Simulation summary

We ran r2SCAN meta-GGA on Ca3BiClBr2 (P4/mmm) and found that its hole mass (harmonic mean over directions) is 0.350 m_e. When ZnGaAlS4 (I-4) is calculated with r2SCAN meta-GGA, the hole mass (harmonic mean over directions) is 0.563 m_e. We ran DFT (PBEsol) on BaPtO3 (Cmcm) and found that its hole mass (harmonic mean over directions) is 1.512 m_e, its shear modulus (Hill average) is 63.22 GPa, its Young's modulus (Hill average) is 167.1 GPa, its Poisson's ratio (Hill average) is 0.321 and its longitudinal speed of sound in a polycrystal is 5.056 km/s. When Ag3Cu3P2S8 (P1) is calculated with DFT (PBEsol), the hole mass (harmonic mean over directions) is 0.710 m_e.